Simulation summary

Formula	Symmetry	Case	Theory	Remark	Debye temperature derived from elastic moduli [K]	experimental value
Cs2MnF4 (cesium manganese fluoride)	I4/mmm	-	DFT (r2SCAN)	not the ground state	222.8	-
MoInO4 (molybdenum indium oxide)	Cmmm	-	DFT (r2SCAN)	-	538.4	-
AgSeO3	P21/m	-	DFT (r2SCAN)	-	347.4	-
Zr2Ti2Hg intermetallic	Cmmm	-	DFT (r2SCAN)	-	271.6	-
MnNi7	R-3m	-	PET-OMat-S (machine-learned potential)	-	483.1	-
BaIn2O4	I4/mmm	-	PBEsol+D3(BJ)	-	357.1	-
MoPdPt intermetallic	Cmmm	-	DFT (r2SCAN)	-	365.8	-
AlMo5 intermetallic	Cmmm	-	hybrid DFT (HSE06)	-	457.2	-
Hf6MoCu intermetallic	Pmmm	-	DFT (r2SCAN)	-	250.2	-
C4H4Br2HgN2	C2/c	-	r²SCAN+D3(BJ)	-	158.4	-
YPtP	P-6m2	-	DFT (r2SCAN)	-	310.5	-
NbMo	R-3m	-	PET-OMAD-S (machine-learned potential)	-	280.5	Nb0.5Mo0.5 (alloy, bcc, Im-3m): Debye temperature 380 K (calorimetric)
CuAlS2 (copper aluminum sulfide)	P42/m	-	WC	doubtful: it relaxed to a cell whose proportions differ from the given one's by over 8%	200.8	-
B4P3As	Amm2	using the B4P3Sb cell parameters	GFN1-xTB (tight binding)	-	827.8	-
ZrTi2S (zirconium titanium sulfide)	Cmcm	-	DFT (PBEsol)	-	508.4	-
RaPdCl6 (radium palladium chloride)	R-3m	-	DFT (r2SCAN)	-	183.6	-
RhMn	Pm-3m	-	DFT (LDA)	-	446.8	-
LiSbSe2	R-3m	-	DFT (PBEsol)	-	261.9	-
Cd4SSe2Te	I-42m	-	DFT (r2SCAN)	-	183.2	-
BeMg2SSe2	Imm2	-	DFT (r2SCAN)	-	337.0	-
AgZnInSe3 (silver zinc indium selenide)	Cm	-	DFT (r2SCAN)	-	200.2	-
ScPO4	Cmcm	-	DFT (r2SCAN)	-	647.3	-
double perovskite Ba2ZnWO6	-	-	DFT (PBEsol)	-	399.2	-
CoRhAs2 (cobalt rhodium arsenide)	P21/m	-	DFT (PBEsol)	-	399.1	-